Within optB86b-vdW, a parallel bilayer of WSi2N4 sliding from AbBcBbA BcCaCcB to AbBcBbA CaAbAaC stacking (at +2% biaxial strain, sites lettered from the bottom, anions in capitals) (remark: the same calculation in r2SCAN+rVV10 missed its lab check) is found to have a Frenkel–Kontorova width of a shear-type domain wall of 6.79 nm.
Within rev-vdW-DF2, an antiparallel bilayer of GeI2 sliding from AbC AcB to AbC BaC stacking (sites lettered from the bottom, anions in capitals) (remark: the same calculation in r2SCAN+rVV10 missed its lab check; sensitive to the choice of valence shells) is found to have a Frenkel–Kontorova width of a shear-type domain wall of 2.89 nm.
Within optB86b-vdW, a WSSe homobilayer with atomic sequence Se-W-S-S-W-Se from the bottom, on the sliding pathway from AbA BcB to AbA CaC (out-of-plane pressure of 1 GPa, stacking labeled bottom to top, anions in uppercase) (remark: the same calculation in r2SCAN+rVV10 missed its lab check; sensitive to the choice of valence shells) is found to have a Frenkel–Kontorova width of a shear-type domain wall of 3.52 nm.
Within rev-vdW-DF2, bilayer GaS (parallel, AbbA BccB → AbbA CaaC sliding) (+4% equibiaxial strain, bottom-up stacking notation, uppercase anions) (remark: the same calculation in r2SCAN+rVV10 missed its lab check) is found to have a Frenkel–Kontorova width of a shear-type domain wall of 3.75 nm.
Within optB86b-vdW, a bilayer of PtSSe (Se-Pt-S from the bottom) on PtSSe (S-Pt-Se from the bottom) sliding from AbC AcB to AbC BaC stacking (atomic planes listed from the bottom, A/B/C for anions and a/b/c for cations) (remark: the same calculation in r2SCAN+rVV10 missed its lab check; sensitive to the choice of valence shells) is found to have a Frenkel–Kontorova width of a shear-type domain wall of 2.98 nm.
Within optB86b-vdW, an antiparallel bilayer of MgBr2 sliding from AbC AcB to AbC BaC stacking (sites lettered from the bottom, anions in capitals) (remark: the same calculation in r2SCAN+rVV10 missed its lab check; sensitive to the choice of valence shells) is found to have a Frenkel–Kontorova width of a shear-type domain wall of 3.49 nm.